According to r2SCAN meta-GGA, PdLa4Ge (space group Pmmn) has an unsigned quadrupole coupling constant (QCC) of Ge of 18.3 MHz and a highest nuclear quadrupole resonance frequency of germanium of 2.88 MHz. At the r2SCAN meta-GGA level, Pt9Pd2Ti (space group P4/mmm) shows an unsigned quadrupole coupling constant (QCC) of Pd of 29.3 MHz and a highest nuclear quadrupole resonance frequency of palladium of 8.79 MHz. According to r2SCAN meta-GGA, TcNb2Ta2 (space group I4/mmm) has an unsigned quadrupole coupling constant (QCC) of Tc of 12.4 MHz and a highest nuclear quadrupole resonance frequency of technetium of 2.07 MHz. At the r2SCAN+rVV10 level, NiCsS (space group C2/m) shows an unsigned quadrupole coupling constant (QCC) of Ni of 23.8 MHz, a highest nuclear quadrupole resonance frequency of nickel of 13.4 MHz, an electric field gradient Vzz at S of -7.10 ×10²¹ V/m², an EFG asymmetry (S) of 0.16, an unsigned quadrupole coupling constant (QCC) of S of 11.9 MHz and a highest nuclear quadrupole resonance frequency of sulfur of 5.98 MHz. At the r2SCAN meta-GGA level, Sc3Ir3Ge2Si (space group P-62m) shows an unsigned quadrupole coupling constant (QCC) of Ge of 23.8 MHz, a highest nuclear quadrupole resonance frequency of germanium of 3.97 MHz, an electric field gradient Vzz at Si of -1.54 ×10²¹ V/m² and an EFG asymmetry (Si) of 0.00. According to r2SCAN meta-GGA, CuNiAs (space group P4/nmm) has an unsigned quadrupole coupling constant (QCC) of Cu of 15.4 MHz, a highest nuclear quadrupole resonance frequency of copper of 7.68 MHz, an electric field gradient Vzz at As of -8.45 ×10²¹ V/m², an EFG asymmetry (As) of 0.00, an unsigned quadrupole coupling constant (QCC) of As of 63.5 MHz and a highest nuclear quadrupole resonance frequency of arsenic of 31.8 MHz. At the r2SCAN meta-GGA level, GaPdCaSr (space group Amm2) shows an unsigned quadrupole coupling constant (QCC) of Ca of 1.48 MHz, a highest nuclear quadrupole resonance frequency of calcium of 0.294 MHz, an electric field gradient Vzz at Pd of 7.93 ×10²¹ V/m², an EFG asymmetry (Pd) of 0.84, an unsigned quadrupole coupling constant (QCC) of Pd of 127 MHz and a highest nuclear quadrupole resonance frequency of palladium of 34.4 MHz. According to r2SCAN meta-GGA, double perovskite ReScSr2O6 has an unsigned quadrupole coupling constant (QCC) of Sc of 9.54 MHz, a highest nuclear quadrupole resonance frequency of scandium of 2.01 MHz, an electric field gradient Vzz at Re of -15.3 ×10²¹ V/m², an EFG asymmetry (Re) of 0.07, an unsigned quadrupole coupling constant (QCC) of Re of 716 MHz and a highest nuclear quadrupole resonance frequency of rhenium of 215 MHz. According to r2SCAN meta-GGA, Zr4CuInC2 (space group P-6m2) has an unsigned quadrupole coupling constant (QCC) of In of 479 MHz, a highest nuclear quadrupole resonance frequency of indium of 79.9 MHz, an electric field gradient Vzz at C of 0.15 ×10²¹ V/m² and an EFG asymmetry (C) of 0.00. At the r2SCAN meta-GGA level, MgAg6Ga (space group P4/mmm) shows an unsigned quadrupole coupling constant (QCC) of Ga of 2.59 MHz and a highest nuclear quadrupole resonance frequency of gallium of 1.29 MHz. According to r2SCAN meta-GGA, CoMnB3 (space group Cmcm) has an unsigned quadrupole coupling constant (QCC) of Co of 11.3 MHz and a highest nuclear quadrupole resonance frequency of cobalt of 2.22 MHz. At the r2SCAN+rVV10 level, PbSeCl (space group C2/m) shows an unsigned quadrupole coupling constant (QCC) of Cl of 7.11 MHz and a highest nuclear quadrupole resonance frequency of chlorine of 3.84 MHz. At the r2SCAN meta-GGA level, CaAl2TiO6 (space group C2/c) shows an unsigned quadrupole coupling constant (QCC) of Al of 3.89 MHz, a highest nuclear quadrupole resonance frequency of aluminum of 1.14 MHz, an electric field gradient Vzz at Ti of -8.93 ×10²¹ V/m², an EFG asymmetry (Ti) of 0.39, an unsigned quadrupole coupling constant (QCC) of Ti of 53.4 MHz and a highest nuclear quadrupole resonance frequency of titanium of 11.3 MHz. At the r2SCAN+rVV10 level, Cs2Li3GaSe4 (space group Ibam) shows an unsigned quadrupole coupling constant (QCC) of Ga of 3.36 MHz, a highest nuclear quadrupole resonance frequency of gallium of 1.71 MHz, an electric field gradient Vzz at Se of 21.2 ×10²¹ V/m² and an EFG asymmetry (Se) of 0.07. At the r2SCAN+rVV10 level, pharmacolite (CaHAsO4·2H2O) shows an unsigned quadrupole coupling constant (QCC) of As of 75.5 MHz and a highest nuclear quadrupole resonance frequency of arsenic of 39.7 MHz. According to r2SCAN+rVV10, C10H10N4OS (space group P-1) has an unsigned quadrupole coupling constant (QCC) of S of 37.6 MHz and a highest nuclear quadrupole resonance frequency of sulfur of 19.5 MHz. According to r2SCAN meta-GGA, Hf2NbSn (space group P4/mmm) has an unsigned quadrupole coupling constant (QCC) of Nb of 84.8 MHz, a highest nuclear quadrupole resonance frequency of niobium of 14.1 MHz, an electric field gradient Vzz at Sn of -4.38 ×10²¹ V/m² and an EFG asymmetry (Sn) of 0.00. According to r2SCAN+rVV10, NiKAs (space group C2/m) has an unsigned quadrupole coupling constant (QCC) of Ni of 15.0 MHz, a highest nuclear quadrupole resonance frequency of nickel of 7.67 MHz, an electric field gradient Vzz at As of 10.6 ×10²¹ V/m², an EFG asymmetry (As) of 0.90, an unsigned quadrupole coupling constant (QCC) of As of 79.9 MHz and a highest nuclear quadrupole resonance frequency of arsenic of 45.0 MHz. At the r2SCAN meta-GGA level, GaZn2Pd5Ca2 (space group P4/mbm) shows an unsigned quadrupole coupling constant (QCC) of Zn of 12.8 MHz, a highest nuclear quadrupole resonance frequency of zinc of 3.82 MHz, an electric field gradient Vzz at Ga of 0.75 ×10²¹ V/m², an EFG asymmetry (Ga) of 0.00, an unsigned quadrupole coupling constant (QCC) of Ga of 3.10 MHz and a highest nuclear quadrupole resonance frequency of gallium of 1.55 MHz. According to r2SCAN+U+rVV10, Tl2PbMnBr6 (space group R-3) has an unsigned quadrupole coupling constant (QCC) of Mn of 2.59 MHz, a highest nuclear quadrupole resonance frequency of manganese of 0.778 MHz, an electric field gradient Vzz at Br of 16.5 ×10²¹ V/m², an EFG asymmetry (Br) of 0.10, an unsigned quadrupole coupling constant (QCC) of Br of 123 MHz and a highest nuclear quadrupole resonance frequency of bromine of 61.5 MHz. At the r2SCAN meta-GGA level, AlBiO3 (space group I4/mcm) shows an unsigned quadrupole coupling constant (QCC) of Al of 0.624 MHz and a highest nuclear quadrupole resonance frequency of aluminum of 0.187 MHz. At the r2SCAN+U level, VAlGaF6 (space group P312) shows an unsigned quadrupole coupling constant (QCC) of Al of 1.20 MHz, a highest nuclear quadrupole resonance frequency of aluminum of 0.359 MHz, an electric field gradient Vzz at V of 1.58 ×10²¹ V/m², an EFG asymmetry (V) of 0.00, an unsigned quadrupole coupling constant (QCC) of V of 1.99 MHz and a highest nuclear quadrupole resonance frequency of vanadium of 0.427 MHz. According to r2SCAN+rVV10, ThBaBr6 (space group Pmma) has an unsigned quadrupole coupling constant (QCC) of Th of 828 MHz and a highest nuclear quadrupole resonance frequency of thorium of 242 MHz. At the r2SCAN+rVV10 level, MnN2H4F2 (space group C2/m) shows an unsigned quadrupole coupling constant (QCC) of N of 1.26 MHz, a highest nuclear quadrupole resonance frequency of nitrogen of 1.20 MHz, an electric field gradient Vzz at F of 11.8 ×10²¹ V/m² and an EFG asymmetry (F) of 0.01.